First-principles data

vapor-phase conversion of AlH(CH3)2 and SiH4 into AlH2(CH3) and SiH3CH3 by exchange of ligands by ωB97X-D3(BJ) → Al-C distance (reacting bond in the first reactant) 1.95 Å, Al-C Mayer bond order (reacting bond in the first reactant) 1.06, Hirshfeld charge on the Al in the first reactant 0.55 e, Si-H distance (reacting bond in the second reactant) 1.48 Å, Si-H Mayer bond order (reacting bond in the second reactant) 0.96, Hirshfeld charge on the Si in the second reactant 0.29 e